{"compound": "Ho3ReB7", "space_group": "Cmcm", "method": "r²SCAN", "Drude plasma energy ħΩ_p [eV]": 1.86, "Fermi-surface rms average of vF [×10⁵ m/s]": 2.26, "ρ0λ product [×10⁻¹⁶ Ω m²]": 38.4, "minimum plasma energy ħω_p [eV]": 1.57, "largest intraband plasma frequency [eV]": 2.31, "ρλ product along the best axis [×10⁻¹⁶ Ω m²]": 26.5}
{"compound": "orthorhombic ordered Ta0.25Nb0.75Mo2", "space_group": "Immm, orthorhombic", "method": "r²SCAN", "E_f [eV/atom]": -0.1}